DFT results

In$_2$Ga$_4$Se$_3$S$_3$, 2D form, uniaxially strained by +6% along a shortest lattice vector
functional: PBE
theoretical energy band gap: 1.5 eV

In2AlP3 in P3m1, on the lattice of In2GaP3
functional: PBE
theoretical energy band gap: 1.1 eV

La$_2$CuS$_4$ in I4/mmm
functional: r2SCAN
theoretical energy band gap: 0.0 eV

BaSn$_2$S$_3$ in Cmcm
functional: HSEsol
theoretical energy band gap: 0.0 eV